Calculated properties

Crystal	Space group	Case	Functional	Remark	Result
Ir interstitial in a-TiSi2O6	-	q = +2, E_F = E_g/2 above the VBM, average of the lowest-energy sites of all cells	HSE06 on r²SCAN geometries	not checked against measurements; a learned potential made the glass; the glass settled further in some cells	solution energy (against a free Ir atom) -3.26 eV
rhodium aluminide	Pm-3m	Mn_Al center	RPBE on r²SCAN geometries	not checked against measurements	solution energy (against bulk Mn and bulk Al) 1.15 eV
Ti2CN	I41/amd	Cl bound to the N vacancy, Cl next to 6 Ti, 8 C and 4 N, vacancy formation included, Cl from HCl releasing H2, removed N referenced to the pure element	r²SCAN+rVV10 on rescaled r²SCAN geometries	not checked against measurements	solution energy (without zero-point energy) 4.40 eV; solution energy (with zero-point energy from r2SCAN) 4.42 eV
trinickel silicide	Pm-3m	Be_Ni center	RPBE on r²SCAN geometries	not checked against measurements	solution energy (against bulk Be and bulk Ni) -0.25 eV
tungsten	Im-3m	Ir_W center	RPBE on r²SCAN geometries	not checked against measurements	solution energy (against bulk Ir) 0.75 eV
trimolybdenum silicide	Pm-3n	In_i center	RPBE on r²SCAN geometries	not checked against measurements; it pushes an atom of Si off its site	solution energy (against bulk In) 7.57 eV
RhSi	Pnma	Ta on Si's site, rich limits set by the pure elements or spontaneous vacancies, ignoring other compounds	RPBE on r²SCAN geometries	not checked against measurements	solution energy (Rh-rich, Ta from bulk Ta) 0.45 eV; solution energy (Si-rich, Ta from bulk Ta) 2.03 eV
tungsten carbide	P-6m2	N bound to the W vacancy, V_W-trapped N, 5 W/1 C coordination, host C relaxed away from lattice sites, V_W formation counted, referenced to N2(g) and pure W	r2SCAN	not checked against measurements	solution energy (without zero-point energy) 5.86 eV; solution energy (with zero-point energy) 5.89 eV
zirconium disilicide	Cmcm	Cd_i center	r2SCAN	not checked against measurements; it pushes an atom of Si off its site	solution energy (against bulk Cd) 3.81 eV
dimolybdenum carbide	Pbcn	Ti_Mo center, chemical-potential range limited by precipitation of the pure elements or by vacancies forming spontaneously, without other compounds as competing phases	optB86b-vdW on r²SCAN geometries	not checked against measurements	solution energy (Mo-rich, Ti from bulk Ti) -1.37 eV; solution energy (C-rich, Ti from bulk Ti) -1.65 eV
platinum dialuminide	Fm-3m	O_i center, lowest-energy site, O referenced to H2O with H2 as by-product	PBEsol on rescaled r²SCAN geometries	not checked against measurements; the lowest interstitial has a host atom off its site, which may take a high barrier to reach; in the undisturbed crystal it would dissolve less, bind to vacancies more strongly and perhaps move faster	solution energy (without zero-point energy) 0.36 eV; solution energy (with zero-point energy from r2SCAN) 0.13 eV
extra W atom in ordinary-density amorphous SiO2 built by bond switching	-	q = +1, E_F = E_g/2 above the VBM, average of the lowest-energy sites of all cells	DD-PBE0 on r²SCAN geometries	not checked against measurements; the glass is a bond-switching model; this method may prefer other sites	solution energy (against a free W atom) -1.80 eV